Simulation summary

HSE06+D3(BJ) run on CH5NO2 (Pc), P = 2 GPa finished: calculated bandgap = 6.34 eV
r²SCAN+SOC run on Cu2Te2S (C2/m), (001) in-plane biaxial strain of +3% finished: mean density of states in a window of roughly ±0.2 eV centred on E_F = 0.455 states/eV per atom, strain energy per atom = 5.790 meV/atom, average of the two in-plane principal stresses (tension taken as positive) = 1.283 GPa
r2SCAN run on Pb4CdSTe4 (R3m) finished: volume = 31.7 A^3/atom
r2SCAN run on Sc2Ga3N5 (Imm2) finished: E_form = -1.08 eV/atom
rSCAN run on B5N3Sb2 (Imm2) finished: mean density of states in a window of roughly ±0.2 eV centred on E_F = 0.140 states/eV per atom
r2SCAN run on MgCuO2 (Cmme) finished: volume = 9.4 A^3/atom
r²SCAN+SOC run on LaScNi2Sn2 (P-3m1), P = 1 GPa finished: mean density of states in a window of roughly ±0.2 eV centred on E_F = 0.422 states/eV per atom
PBEsol+DMFT run on CrZrWN3 (P3m1) finished: calculated bandgap = 0.00 eV